Calculated properties

We ran BEEF-vdW on VO2 (vanadium dioxide) (Pbca) (remark: doubtful: it includes the strain energy of another functional's geometry) and found that its ΔEf is -2.35 eV per atom. In the lab, VO2 (alpha, monoclinic, P21/c) shows a formation enthalpy of -717.6 kJ/mol (298 K).
When HfRuGa (P-62m) is calculated with GGA-PBEsol, the N(E) within ~0.2 eV of EF is 0.297 states/eV per atom.
We ran SevenNet-0 (machine-learned potential) on BaCaRu2O6 (Pmn2_1) and found that its arithmetic mean of the Voigt and Reuss shear moduli is 47.97 GPa, its Young's modulus E in the Hill approximation is 129.9 GPa, its highest zone-center phonon frequency of the computed cell is 501.1 cm⁻¹, its formation energy referenced to the Pnma phases of CaRuO3 and BaRuO3 is 40.07 meV/atom, its Voigt-Reuss-Hill Poisson ratio ν_VRH is 0.354 and its polycrystalline longitudinal sound velocity is 5.843 km s⁻¹.
When Zr6AlGaN2 (Amm2) is calculated with MACE-MPA-0 (machine-learned potential), the V/N is 17.2 Å3/atom.
We ran r²SCAN on the (010) surface of VGaO3 (Cmcm) (18.1 Å thick film) (remark: not the ground state; doubtful: the cells may be in different spin or electronic states, so their differences needn't come from the stated change) and found that its EA is 3.61 eV.
When CaZn2Sb2 (Amm2) is calculated with r²SCAN, the N(E) within ~0.2 eV of EF is 0.080 states/eV per atom.
When the (11-20) surface of In5N3As2 (R-3m) (5.2 Å thick film) is calculated with r²SCAN+D4 (remark: doubtful: the gap is so narrow that the bands may be crossed or inverted), the calculated lowest direct bandgap is 0.134 eV.
We ran HSE on the (11-20) surface of MnFeNi2 (R3m) (6.1 Å thick film) (remark: doubtful: it includes the strain energy of another functional's geometry) and found that its specific surface energy is 0.90 J m⁻².
When Sb substituting for Mn (site 2 of 2) in MnBi2S4 (P-1) (1 in 4) is calculated with r²SCAN+rVV10 (remark: not the ground state; doubtful: the moment doesn't fit the electron count, so bands are partly filled on this k-mesh), the net spin magnetic moment per cell is 14.89 μ_B and the largest atomic spin magnetic moment is 4.473 μ_B.
We ran mBEEF on LaIrPtSi2 (P4/nmm) and found that its N(E) within ~0.2 eV of EF is 0.306 states/eV per atom.
When BaPt2Zn4 (P4_2/mnm) is calculated with MACE-MPA-0 (machine-learned potential), the arithmetic mean of the Voigt and Reuss shear moduli is 23.44 GPa, the Young's modulus E in the Hill approximation is 63.61 GPa, the elastic tensor component C11 is 89.98 GPa, the elastic tensor component C12 is 66.80 GPa, the elastic tensor component C13 is 60.07 GPa and the elastic tensor component C33 is 113.8 GPa.
We ran EAM (force field) on the (110) surface of W5Mo3 (P4/mmm) (4.4 Å thick film) and found that its specific surface energy is 2.40 J m⁻².
When a (001) film of BaCaSn (about 10 Å thick) is calculated with GGA-PBEsol, the E_vac − E_VBM is 2.44 eV.
When a (110) thin film of Ta3Ag2 (~7 Å thick, outermost Ag replaced by Cd) is calculated with HSE12s, the calculated band gap is 0.00 eV.
We ran r²SCAN on Y2Zr2N3 (C2/m) and found that its N(E) within ~0.2 eV of EF is 0.346 states/eV per atom.
When the neutral point defect Va(Ta) in TaWCr2 (Fm-3m) (32-atom cell, chemical potentials of the pure elements) is calculated with r²SCAN+rVV10, the E_f is 5.12 eV.
We ran PET-OMat-S (machine-learned potential) on FePtMn2Ni4 (Amm2) and found that its bulk modulus is 146 GPa.
We ran r²SCAN on the neutral point defect Au(Ga) (next to 4 Au and 6 Cu) in Au3Cu7Ga4 (P-1) (28-atom cell, chemical potentials of the pure elements) and found that its E_f is 0.15 eV.
We ran rev-vdW-DF2 on PdNb2Se6 (C2/m) and found that its calculated band gap is 0.00 eV.
When a neutral I vacancy in a sheet of CuI (36-atom cell) is calculated with HSE, the EA is 5.02 eV.
We ran HSE on the neutral point defect P(Bi) in La2Sc2Bi2P (I4/mmm) (35-atom cell, chemical potentials of the pure elements) (remark: doubtful: it includes the strain energy of another functional's geometry) and found that its E_f is 0.22 eV.
When a (101) film of Pd4Ag3 (about 8 Å thick ({771} on the underlying cubic axes)) is calculated with HSE, the calculated band gap is 0.00 eV.
When SrPtIn (P2_13) is calculated with PET-OMat-S (machine-learned potential) (remark: without LO-TO splitting), the highest optical phonon frequency at Γ is 174 cm⁻¹.
When NdTeCl (P4/nmm) is calculated with v2-sregTM, the net magnetization is 1.00 μB per atom.
When the (001) surface of wilkmanite (trinickel tetraselenide) (C2/m) (15.8 Å thick film) is calculated with PET-OMAD-S (machine-learned potential), the specific surface energy is 1.05 J m⁻².
We ran r²SCAN+D3(BJ)-ATM on the (001) surface of Ag2ClF2 (Fddd) (4.7 Å film) and found that its specific surface energy is 0.41 J m⁻².
We ran rVV10 on the neutral point defect Mo(Te) in Mo2S3Te (C2/m) (simulation box of 24 atoms) and found that its net spin magnetic moment per cell is 2 μ_B and its largest atomic spin magnetic moment is 1.669 μ_B.
When Ca4ZnSn2 (R-3m) is calculated with r²SCAN, the a is 5.333 angstrom and the lattice parameter c is 26.09 angstrom.
We ran mBEEF on the (110) surface of RhPt5Pd4 (P4/mmm) (7.8 Å thick film) and found that its N(E) within ~0.2 eV of EF is 1.620 states/eV per atom.
We ran r²SCAN on the neutral point defect Va(Y) in YTaAl (P4/nmm) (simulation box of 24 atoms) and found that its N(E) within ~0.4 eV of EF is 0.813 states/eV per atom.
When the point defect Lu(Er) in ErCuSi (P6_3/mmc) (1 in every 8 substituted) is calculated with GGA-PBEsol (remark: doubtful), the N(E) within ~0.4 eV of EF is 1.623 states/eV per atom.
We ran DFT-LDA on the (11-20) surface of Sc4Pt2AuAg (R-3m) (11.7 Å thick film) and found that its electron work function is 3.39 eV.